Simulation summary

With r²SCAN+D3(BJ), we obtain for Al₄GaPN₄ (space group P1) (remark: doubtful: it includes the strain energy of another functional's geometry) an excess enthalpy over a mechanical mixture of I4̄ GaAl₄P₅ and I4̄ GaAl₄N₅ of 149.2 meV/atom.